DFT results

When BePt$_8$ (I4/mmm) is calculated with r2SCAN, the enthalpy of formation is -0.1 eV atom⁻¹.
We ran r2SCAN on Ir$_3$Ni$_4$Y$_2$Ba$_2$H$_2$ (C2/m) and found that its enthalpy of formation is -0.3 eV atom⁻¹.
When ordered K$_{0.75}$Li$_{0.25}$MgTeCl (P$\bar{4}$3m) is calculated with r²SCAN+rVV10, the enthalpy of formation is -1.6 eV atom⁻¹.
We ran r²SCAN+rVV10 on NiPt2 (P-3m1) (no spin) and found that its enthalpy of formation is 0.0 eV atom⁻¹.
We ran r2SCAN on BiPt$_4$Pd$_4$S (I4/mmm) and found that its enthalpy of formation is -0.1 eV atom⁻¹.
We ran r2SCAN on TaOs$_2$Si (Fm$\bar{3}$m) and found that its enthalpy of formation is -0.2 eV atom⁻¹.
When WMo2 (I4/mmm) is calculated with PBEsol, the enthalpy of formation is 0.0 eV atom⁻¹.
We ran r2SCAN on MoSc$_{22}$YSe$_{24}$S$_{24}$ (P1) and found that its enthalpy of formation is -1.6 eV atom⁻¹.